compound & symmetry & system & theory & remark & result \\
\hline
w-Ga₀.₇₅Sc₀.₂₅N:In with In at 4.17% of cation sites & - & stress-free, one quasi-random Ga34Sc12In2N48 cell, uniform polarization reversal through the layered hexagonal structure & HSE06 on r2SCAN+rVV10 geometries & not checked against measurements & ferroelectric switching energy barrier 275.0 meV per formula unit \\
hydrogen-terminated silicon (100) in the 2×1 reconstruction (one H at each end of every dimer) & - & one impact of a neutral 25 eV Ar atom, incident along the normal, on a line that passes 0.35 Å from H 1.4 Å above the top and 0.28 Å from Si at the top, slab at 0 K, depths below the host's highest atom, negative above it & r2SCAN molecular dynamics & one trajectory, not a mean & nearest-neighbor distance of the projectile at t = 34.7 fs 1.63 Å; nearest-neighbor distance of the projectile at t = 56.9 fs 2.47 Å; nearest-neighbor distance of the projectile at t = 116.4 fs 2.98 Å; nearest-neighbor distance of the projectile at t = 182.6 fs 2.55 Å; nearest-neighbor distance of the projectile at t = 291.3 fs 2.87 Å; nearest-neighbor distance of the projectile at t = 353.5 fs 3.27 Å \\
reaction Rh(CH2CHCHCH2)(Cp)* + O* → Rh(CH2CHCHCH)(Cp)* + OH* on Rh(111) & - & - & r2SCAN+rVV10//rev-vdW-DF2 & this method puts whole depositions too far uphill; the slab's lower magnetic state isn't used & energy change of the surface reaction, each species adsorbed on its own -0.43 eV \\
alpha-Al2O3 & R-3c & Se on O's site, neutral, averaged over directions & HSE06 (partly with r2SCAN force constants) + T-matrix and Boltzmann transport & the same calculation in r2SCAN missed its lab check & defect concentration for a 10% reduction in lattice thermal conductivity at 300 K 2.2e+19 cm^-3; defect concentration for a 50% reduction in lattice thermal conductivity at 300 K 3.6e+20 cm^-3 \\
low-density a-InGaZnO₄ model with ρ = 5.53 g·cm⁻³ & - & O atom (bonded to 1 In and 2 Ga; 3.82 Å from the defect) at interstitial H (charge -1; as H on metal; nearest metals In at 1.9 Å, In at 2.0 Å, In at 3.6 Å, In at 3.7 Å and In at 3.7 Å) & r2SCAN & not checked against measurements; a learned potential made the glass; usually not the lowest form at this charge; without the cell's charged background, about 0.2 eV higher per unit of positive charge; with the core hole its sign may differ & initial-state ΔBE(O 1s) vs. the O mean in the defect-free film 0.50 eV; defect-induced initial-state shift in the O 1s binding energy of the same atom 0.02 eV \\
InAl7N8 & Cm & interstitial W, an ordered alloy & HSE06 & - & nearest-neighbour distance dNN of W (neighbour: N), charge +6 1.81 Å; nearest-neighbour distance dNN of W (neighbour: N), charge +5 1.81 Å; nearest-neighbour distance dNN of W (neighbour: N), charge +4 1.81 Å; nearest-neighbour distance dNN of W (neighbour: N), charge +3 2.10 Å; nearest-neighbour distance dNN of W (neighbour: N), charge +2 2.11 Å; nearest-neighbour distance dNN of W (neighbour: N), charge +1 2.24 Å \\
amorphous In₂O₃ with an amorphous HfO₂ overlayer & - & O atom (bonded to 1 H at 0.99 Å and 2 Hf at 2.06 to 2.12 Å; bonded to the added H; 1.7 Å into the amorphous HfO2 from the interface) at an O vacancy with added 2 H (charge +4; 0.3 Å into the amorphous In2O3 from the interface) in a stack & HSE06 ΔSCF & atoms' shifts narrowly missed their lab check; one small model of the interface; includes a wider rearrangement of the stack; atoms move off their sites; the passivant doesn't stay bonded at the defect; includes this model's interface dipole & O 1s chemical shift from the average binding energy in the bulk-like region of the amorphous In₂O₃ in the absence of the defect 1.92 eV \\
HfSiO4 & I41/amd & vacancy of O next to a vacancy of O, charge 0 & r2SCAN & the vacancy's electrons may be shared out unevenly & O Bader charge (mean of 4 atoms, 3.8 Å from defect centre) -1.49 e; O Bader charge (mean of 2 atoms, 4.0 Å from defect centre) -1.48 e; Si Bader charge (mean of 2 atoms, 4.7 Å from defect centre) 3.18 e \\
NH₃/SiO₂ (single molecule on a pristine free-standing hexagonal bilayer) & - & - & r2SCAN+rVV10 & - & change in zero-point energy on going from the free gas to the transition state for passing through 0.112 eV \\
surface reaction Ta(N(CH₃)₂)(NH)(ads) → Ta(NH)(ads) + N(CH₃)₂(ads) on N-terminated ε-TaN(101̄1) & - & - & rev-vdW-DF2 & this method puts whole depositions too far uphill & energy change of the surface reaction, each species adsorbed on its own 0.17 eV \\
one Mo atom on free-standing monolayer 1H-MoS2 with a vacancy of one Mo and all its six S neighbours & - & where it lands, in a periodic sheet of 74 atoms & r2SCAN+rVV10 & - & absolute HOMO level on the vacuum scale, atom side -5.80 eV; E_LUMO vs. vacuum level on the side with the atom -5.31 eV \\
gaseous MoOBr4 & - & name: tetrabromooxomolybdenum & ωB97M-V without VV10//ωB97X-D3(BJ) & not checked against measurements & electronic contribution to the mean static polarizability 21.5 Å³ \\
elementary step *CH₃CH₂CHC → *CH₃CHCHC + *H over Sc/Si-terminated ScSi(010) (lattice parameters ordered c < a < b) & - & - & optB88-vdW//rev-vdW-DF2 & the same calculation in rev-vdW-DF2 missed its lab check; the program warned about an electronic state & forward activation barrier from the adsorbed reactant 0.82 eV \\
CoTa₂ & I4/mcm, No. 140 & r2SCAN structure & HSE06 & - & a-axis ρ₀λ figure of merit in the constant-mean-free-path approximation 12.6 ×10⁻¹⁶ Ω m²; ρ₀λ product along c (constant mean free path approximation) 13.3 ×10⁻¹⁶ Ω m²; ρλ (constant λ, from direction-averaged σ) 12.8 ×10⁻¹⁶ Ω m² \\
monoclinic (P21/c) ZrO2 with Sr on 3.12% of the cation sites and Mo on 3.12% of the cation sites & - & stress-free, one quasi-random Zr30SrMoO64 cell & r2SCAN+rVV10 & - & effective coordination number of oxygen 3.3; mean bond length around O 2.135 Å \\
TiCl₄(ad) + H(ad) → TiCl₃(ad) + HCl(ad) on TiSi₂(021) (C49 phase, Si termination, a < c < b) & - & - & harmonic transition-state theory on r2SCAN+rVV10//rev-vdW-DF2 & the same calculation in rev-vdW-DF2 missed its lab check on barriers; the path may rise further; only an estimate, as no saddle converged & log₁₀(k1/s⁻¹), forward step, per site with θ = 1 for each adsorbed reactant, T = 200 °C 5.5; log₁₀(k1/s⁻¹), forward step, per site with θ = 1 for each adsorbed reactant, T = 300 °C 6.7; log₁₀(k1/s⁻¹), forward step, per site with θ = 1 for each adsorbed reactant, T = 400 °C 7.5 \\
transition state of the gas-phase abstraction Ir(MeCp)(cod) + OH → Ir(cyclo[C(CH2)CHCHCHCH])(cod) + H2O & - & doublet path; cod: 1,5-cyclooctadiene & ωB97X-D3(BJ) & - & breaking carbon–hydrogen bond distance 1.20 Å; C-H Mayer bond order (breaking bond) 0.71; forming O–H bond length 1.35 Å; BO_Mayer(O–H) of the forming bond 0.34 \\
cleavage of the IrF₂–F bond in gas-phase IrF₃ & - & - & r2SCAN-D4//ωB97X-D3(BJ) & not checked against measurements & bond cleavage energy at 0 K 3.64 eV \\
reaction intermediate for cleavage of the Hf–O bond in Hf(OH)₂F-OHf(OH)₃ (HfO₂ cluster model) by HCl in aqueous solution & - & 3 further explicit waters, etchant at 1 mol/L, its parts already together, a path on which the metal first binds the new group; at this point: with the bond whole and a new group other than water on the metal & B3LYP-D4/C-PCM & - & Hf-O bond distance (bond to the leaving group) 2.187 Å; new Hf–Cl bond length 2.567 Å; angle of the new bond relative to the bond to the leaving group 84 ° \\
CCH2CH2CO adsorbed on Ru(0001) & - & - & rev-vdW-DF2 & - & nearest-neighbour C_ads–Ru_surf distance 2.00 Å; nearest-neighbour O_ads–Ru_surf distance 2.13 Å; maximum C–C bond distance in the adsorbate 1.53 Å; C-H bond length of the adsorbed species 1.10 Å; C-O bond length of the adsorbed species 1.27 Å \\
amorphous InZnO_x (In/Zn = 1/3) & - & O atom (bonded to 4 Zn; 3.50 Å from the defect) at an O vacancy (charge 0; the missing O was bonded to 1 In and 3 Zn; nearest metals Zn at 1.6 Å, Zn at 1.8 Å, In at 1.9 Å, Zn at 3.1 Å and Zn at 3.2 Å) & HSE06 on r2SCAN geometries & such values missed their lab check; a learned potential made the glass; it may ionize in a larger cell; the sign means little, as η is near 1 & nuclear quadrupole coupling constant C_Q of ¹⁷O -1.98 MHz \\
reaction 4 Al(C2H5)3(g) + 2 Ti(CH3)Cl3(g) → TiAl2(s) + 2 Al(C2H5)2Cl(g) + TiCl4(g) + 9 C2H2(g) + 14 H2(g) & - & - & CCSD(T) with measured sublimation enthalpies and rev-vdW-DF2's formation energy of the solid & - & ΔH_rxn(298 K) 22.04 eV \\
gas-phase TS for protolytic formation of Ga(HCOO)F₂ from GaF₃ and HCOOH with release of HF & - & singlet path & ωB97X-D3(BJ) & - & breaking gallium–fluorine bond distance 2.15 Å; Ga-F Mayer bond order (breaking bond) 0.31; breaking hydrogen–oxygen bond distance 1.74 Å; H-O Mayer bond order (breaking bond) 0.05; forming Ga–O bond length 1.92 Å; BO_Mayer(Ga–O) of the forming bond 0.94 \\
monoclinic HfO₂ & P2₁/c, No. 14 & Oᵢ-Ti_{Hf}, in its lowest form at each charge & DD-r2SCAN & the supercell may bias an open shell's anisotropy; not checked against measurements & ∂E^f/∂ε_biax, (001) plane, tensile ε > 0, q = +1, EF = VBM 85 meV/%; strain derivative of the defect formation energy under uniaxial tension along [100], charge state +1, Fermi level at the VBM 2 meV/% \\